DFT results

- Si, (Sn_{Si} + C_{i}) complex, lowest-energy configuration for each charge state: hybrid DFT (HSE06) lowest of the three principal elastic dipole components, charge +1, Fermi level pinned to the VBM (positive = lattice dilation) 1.2 eV, elastic dipole tensor, middle principal component, q = +1, E_F at VBM, positive if the defect expands the lattice 13.7 eV, elastic dipole tensor, max. principal value (q = +1, E_F at VBM, > 0 for expansion) 22.5 eV
- beta-ZrSi (Cmcm, #63), r2SCAN-relaxed structure, c < a < b: DFT (r2SCAN) specific Sharvin conductance, (111) plane 0.313 ×10¹⁵ S/m²
- AlN (aluminum nitride) (P63mc, #186), ordered substitutional alloy with Sc occupying 1/4 of the Al sites, wurtzite, charge-neutral Al3ScN4 supercell, space group P3m1, Sc occupying entire (0001) planes, uniaxial tension along [0001], other stress components relaxed: HSE06 on r²SCAN geometries (remark: on a coarse k-mesh that may miss the band edges) band gap at the r2SCAN peak stress (highest occupied to lowest unoccupied level, zero if the solute adds carriers) 2.93 eV
- gaseous Ir(CO)(NH3)⁻, singlet, anion of: ammine(carbonyl)iridium: ωB97X-D3(BJ) d(Ir–C) 1.768 Å, d(Ir–N) 2.147 Å, angle between the Ir–C and Ir–N bonds 180 °
- clean (010)-oriented β-Ga2O3 slab, reaction Ga(CH3COO)* + CH3COOH(g) → Ga(CH3COO)2* + H* (on O) at a top Ga atom (originally bonded to 3 O), 1.37 nm² supercell: RPBE//r²SCAN+rVV10 (remark: not checked against measurements; a state may be metastable; the surface is metastable, as it has a lower form) ΔE_rxn for the ligand-uptake step -1.65 eV
- pristine RuAl (110) facet, Ta atom (bonded to 5 F, and to 2 Ru and Al of the surface) of intact adsorbed TaF5, surface coverage 1.00 nm⁻²: PBEsol ΔSCF on r²SCAN+rVV10 geometries (remark: not checked against measurements; less sure for a transition metal in a compound) E_B(Ta 4f7/2) + Φ(adsorbate-free surface) − E_B(Ta 4f7/2 of Ta bonded to 5 F in gas-phase TaF5) -5.49 eV
- wurtzite GaN with Zn on 33.3% of the cation sites and Nb on 16.7% of the cation sites, stress-free, one quasi-random Ga24Zn16Nb8N48 cell, single domain: r²SCAN+rVV10 (remark: not checked against measurements) elastic tensor component C11 279 GPa, elastic tensor component C12 131 GPa, elastic tensor component C13 105 GPa, elastic tensor component C33 252 GPa, elastic tensor component C44 67 GPa
- NH2 adsorbate on non-crystalline InGaZnO4 with an areal density of 6.9 OH groups per nm², adsorbed as the whole molecule, 0.86 per square nanometre: rev-vdW-DF2//r²SCAN+rVV10 (remark: not checked against measurements; one small patch, and a learned potential made the glass; the surface is metastable, as it has a lower form; a bond of the surface opens) E_slab+ads − E_slab − E_ads,free -0.95 eV
- freestanding anatase-phase (I41/amd) TiO2 nanosheet with (100) faces and 8 cation layers, clean slab with optimized in-plane lattice vectors, areas as cleaved: r²SCAN+rVV10 (remark: not checked against measurements) mean bond distance from surface O to its 2 nearest-neighbor cations 1.83 Å, ⟨q_Bader⟩ of surface O_2c -1.02 e, mean bond distance from surface O to its 3 nearest-neighbor cations 1.99 Å, ⟨q_Bader⟩ of surface O_3c -1.24 e
- polar o-ZrO2 with 6.25% of the cations replaced by Dy and 1.56% of the O sites left vacant as compensation, unstressed, one Zr30Dy2O63 special quasi-random structure, single-domain, long axis labelled 1, positive 3 along the polarization relative to the fluorite parent phase: DFT (LDA) (remark: not checked against measurements) piezoelectric charge constant d33 -3.6 pm/V, piezoelectric charge constant d31 0.8 pm/V, piezoelectric charge constant d32 -3.4 pm/V, piezoelectric charge constant d15 -1.0 pm/V, piezoelectric charge constant d24 9.6 pm/V, thin-film piezoelectric coefficient d33,f along c, substrate-clamped -4.52 pm/V
- hafnium–osmium neutral-atom pair in isolation, sign convention: + for a positive Os end, state: lowest found: scalar-relativistic r²SCAN dipole moment μ at an interatomic distance of 1.6 Å -1.86 D, dipole moment μ at an interatomic distance of 1.8 Å -2.25 D, dipole moment μ at an interatomic distance of 2 Å -2.71 D
- perovskite SrTiO3 with 4 Sr replaced by Ba in a supercell of 8 formula units, one quasi-random cell, (001) film at +3% biaxial strain, space group Ama2, pseudocubic axes a ≤ b, single domain at 0 K and fixed strain: DFT (LDA) (remark: the same calculation in r2SCAN+rVV10 missed its lab check; for one orientation of the dopants; the cell is polar, so this may be a frozen ferroelectric's response; omits the quantum motion that keeps real SrTiO3 non-polar) ⟨ε_s⟩ 48.7, static dielectric constant ε_s normal to the film plane 62.5, a-axis static dielectric constant 41.8, total (electronic + ionic) dielectric constant along b 41.8, static dielectric constant along c 62.5